β-gallia (C2/m, no. 12), tin at the gallium position neighboring iron at the gallium position, most favourable atomic arrangement for each defect charge by hybrid DFT (HSE06) (remark: the supercell may bias an open shell's anisotropy; not checked against measurements) => slope of defect formation energy vs. (001) biaxial tensile strain, charge state +1, Fermi level at VBM -128 meV/%, dE^f/dε under [100] uniaxial tension, charge state +1, E<sub>F</sub> = E<sub>V</sub> -23 meV/%